We ran r2SCAN on HSE06 geometries on the (Ga_Al–v_Al) defect complex in alpha-alumina [R3̄c] (charge -2, spin 1/2, about C1 symmetry, nucleus: Al with 6 O at 1.86 to 1.94 Å, 1.89 Å from the atom with the most spin) and found that its e²qQ/h of ²⁷Al is -3.10 MHz and its Voronoi spin population of the atom is -0.005 electrons.

We ran r2SCAN on HSE06 geometries on the (Ti_Al–Hᵢ) defect complex in wurtzite aluminum nitride (charge -2, spin 1, about Cs symmetry, nucleus: Al with 4 N at 1.80 to 1.91 Å, 3.15 Å from the atom with the most spin, mean of 2 alike) and found that its e²qQ/h of ²⁷Al is -6.13 MHz and its Voronoi spin population of the atom is 0.010 electrons.